DFT results

rhombohedral Pt2Te3(0001)/zircon-type ZrSiO4(100) by r2SCAN+rVV10 with HSE06 band edges (remark: this method failed a lab check: a barrier's change between two metals on one substrate) => electron barrier 2.16 eV, hole barrier 4.33 eV